Computed values

Within TASK, V_In with 3 added H near the a-HfO2/a-In2O3 interface (in the amorphous In2O3, 3.0 Å away from interface 1) (remark: one site in one model; the glass itself may hold the carrier; includes a wider rearrangement of the stack; an unsure charge correction; the same calculation in HSE06 missed its lab check) is found to have a transition level above valence band of amorphous In2O3 (+6/+2) of 0.41 eV.